Calculated properties

1. Au2(Se2O5)(SeO3)2 [C2/c], self-trapped hole polaron: r²SCAN trapping energy E_trap 0.32 eV, level position above the VBM 1.04 eV, lattice distortion energy 0.72 eV, hopping energy barrier E_hop 0.07 eV
2. ZnO [F-43m], self-trapped electron: r²SCAN (remark: no self-trapped carrier was found) trapping energy E_trap 0.00 eV
3. delafossite YCuO2 [R-3m], self-trapped hole polaron: r²SCAN trapping energy E_trap 0.17 eV, level position above the VBM 0.60 eV, lattice distortion energy 0.43 eV, hopping energy barrier E_hop 0.03 eV
4. YIrF6 [R-3], self-trapped hole polaron: r²SCAN trapping energy E_trap 1.12 eV, level position above the VBM 2.33 eV, lattice distortion energy 1.21 eV
5. hexagonal molybdenum ditelluride, self-trapped hole polaron: r2SCAN+rVV10 (remark: no self-trapped carrier was found) trapping energy E_trap 0.00 eV
6. Ruddlesden-Popper barium orthostannate, electron trapped by its own lattice distortion: r²SCAN (remark: no self-trapped carrier was found) trapping energy E_trap 0.00 eV
7. delafossite silver indium oxide, electron trapped by its own lattice distortion: r²SCAN (remark: no self-trapped carrier was found) trapping energy E_trap 0.00 eV
8. ordered Mg0.5Zn0.5Te [P-4m2], self-trapped hole polaron: r2SCAN+rVV10 (remark: no self-trapped carrier was found) trapping energy E_trap 0.00 eV
9. Ba2Sr3As4 [P2_1/c], electron trapped by its own lattice distortion: r2SCAN+rVV10 trapping energy E_trap 0.33 eV, energy level below the conduction band minimum 0.83 eV, lattice distortion energy 0.50 eV, hopping energy barrier E_hop 0.22 eV
10. Y2ZnS4 [Pnma], self-trapped hole: r²SCAN (remark: no self-trapped carrier was found) trapping energy E_trap 0.00 eV
11. tungsten sulfoselenide [P-3m1], self-trapped hole polaron: r2SCAN+rVV10 (remark: no self-trapped carrier was found) trapping energy E_trap 0.00 eV
12. Ag2CdSnS4 [Pc], self-trapped hole: r2SCAN+rVV10 (remark: no self-trapped carrier was found) trapping energy E_trap 0.00 eV